Computed values

formula	space group	system	functional	optical absorption threshold at 10 per micron [eV]	reflectance at 589 nm [%]	refractive index at 589 nm	k at 589 nm	refractive index at 193 nm	k at 193 nm	observed
Pb3SnSe2Te2	Cm	-	r2SCAN	1.379	58.77	6.006	3.031	1.098	1.483	-
chalcopyrite CuAlS2	-	-	BEEF-vdW	3.111	22.39	2.794	0.074	2.957	1.746	refractive index 2.4 (chalcopyrite)
SrCaTi2O6	P4/mmm	1:1 superlattice	SOGGA	2.658	23.31	2.867	0.004	2.126	1.015	-
ordered Sn0.5Ge0.5Se2	P2221	4:4 superlattice	GW (G₀W₀@r2SCAN)	3.033	21.75	2.748	0.000	2.003	1.917	-
Be8CoIrAl2	P-4m2	2:2 superlattice	mBJ	1.086	49.70	4.508	2.348	1.930	2.621	-
K6OSeS	P3m1	1 + 1 superlattice	PBEsol	3.029	14.07	2.190	0.132	1.210	1.274	-
Al2SeSBrCl	Pm	2:2 superlattice	TPSS	4.661	13.33	2.150	0.000	2.333	1.561	-
Ge4SeSTe2	Pm	1:1 superlattice	r2SCAN+rVV10	1.026	44.27	4.510	1.419	0.981	2.255	-